According to r²SCAN+rVV10, tetragonal Cd2GeSiAs4 in I-4 has a formation energy of -0.16 eV per atom.
According to a calculation of masses (PBEsol's bands fitted to HSE06's, with spin-orbit coupling), trigonal RbAu3Se2 in P-3m1 (carriers: electrons) has an electron mass in HSE06, in the lightest direction of 0.35 mₑ, an electron mass in HSE06, in the heaviest direction of 1.06 mₑ, a density-of-states mass of the electrons in HSE06 of 0.69 mₑ, an assured density-of-states mass of the electrons in HSE06 of 0.69 mₑ, a complexity factor of the electrons in HSE06 of 1.9 and an assured complexity factor of the electrons in HSE06 of 1.9.
At the HSE06 level, monoclinic Sr2BiTaO6 in P21/c shows a computed least direct gap of 3.61 eV.
At the r2SCAN level, Na2S2 in Immm shows a magnetic moment of 0.00 μB per atom.
At the r²SCAN+rVV10 level, trigonal TlAgCdSe2 in P3m1 shows a magnetic moment of 0.00 μB per atom.
According to r²SCANh, orthorhombic CrOBr (chromium oxide bromide) in Pmmn has a band gap by r2SCANh of 2.43 eV and an excess of the least direct gap over the band gap by r2SCANh of 0.28 eV.
According to r²SCAN+rVV10, orthorhombic K3Ba2Bi3 in Fmmm has a computed band gap of 0.29 eV.
According to HSE06, MgBeAs4 in F222 has a computed band gap of 1.44 eV.
At the HSE06 level, orthorhombic Rb2Zn3Te4 in C222 shows a magnetic moment of 0.00 μB per atom.
At the r2SCAN level, orthorhombic ordered Mg0.125Hg0.625Cd0.25 in Amm2 (NSP calculation) shows a volume of 23.2 Å³ per atom.
According to r²SCAN+rVV10, triclinic HgReO4 (mercurous perrhenate) in P-1 has an electron effective mass of 1.61 electron masses.
According to r²SCAN+rVV10, Ba3AsN in P63/m has a formation energy of -1.07 eV per atom.
At the LDA level, tetragonal Hf2PdH2 in I4/mmm (compare: mixture) shows a volume in LDA of 11.84 Å³ per atom and a formation energy in LDA of -0.657 eV per atom.
At the r2SCAN level, KScSe2 in R-3m shows a static dielectric constant of 13.5.
At the r2SCAN level, tetragonal LaReCN2 in P4/mmm shows a computed band gap of 0.00 eV.
According to r2SCAN, trigonal ZnThTeO6 in P312 has a volume of 13.2 Å³ per atom.